DFT results

With PBE, we obtain for Si_C[0] in Si2CGe [Cm] (+2% biaxial epitaxial strain on (10-10) (ordered-phase indexing), 32-atom simulation cell) an average DOS within approximately ±0.4 eV of the Fermi level of 0.191 states/eV per atom.

With LAK, we obtain for Sb_Ta in TaNbN [P31m] (x_Sb = 16.7%) an average DOS within approximately ±0.4 eV of the Fermi level of 0.345 states/eV per atom.

With PBE, we obtain for V_O[0] (next to 2 Ir and 1 Rh) in RhIrO4 [Cmmm] (24-atom simulation cell) an average DOS within approximately ±0.4 eV of the Fermi level of 0.474 states/eV per atom.

With PBEsol, we obtain for F substituting for H (next to 2 Ga, 2 H and 1 Zr) in ZrGaH3 [C2/c] (1 in 18) an average DOS within approximately ±0.4 eV of the Fermi level of 0.201 states/eV per atom.

With r2SCAN, we obtain for a neutral Hf vacancy in HfZr [P-6m2] (36-atom cell) an average DOS within approximately ±0.4 eV of the Fermi level of 0.898 states/eV per atom.

With optB88-vdW, we obtain for Al_Ti[0] in Ti2Al5 [R-3m] (28-atom simulation cell) an average DOS within approximately ±0.4 eV of the Fermi level of 0.613 states/eV per atom.

With SCAN, we obtain for Ta2Hf2CN3 [P-6m2] an average DOS within approximately ±0.4 eV of the Fermi level of 0.294 states/eV per atom.

Calculations on Hf2CSn MAX phase with SCAN (remark: doubtful) yield an average DOS within approximately ±0.4 eV of the Fermi level of 0.299 states/eV per atom.